Simulation summary

With r²SCAN+rVV10, we obtain for the etch step *Sr + *OH + HCl(g) → *Sr-Cl + H2O(g) (HCl turning OH into H2O, with its Cl going to Sr; once the site has reacted with 1 HCl) on clean tetragonal SrTiO$_3$(001) with SrO as the outermost layer (cell area 1.21 nm²) (remark: the saddle covers only a later part of the step) a Sr-Cl distance at the transition state (a bond that the reaction forms) of 3.11 Å, a O-H distance at the transition state (a bond that the reaction forms) of 2.05 Å, a Cl-H distance at the transition state (a bond that the reaction breaks) of 1.31 Å, a O-Ti distance at the transition state (a bond that the reaction breaks) of 2.30 Å, a O-Sr distance at the transition state (a bond that the reaction breaks, shorter of two) of 2.57 Å and a O-Sr distance at the transition state (a bond that the reaction breaks, longer of two) of 2.57 Å.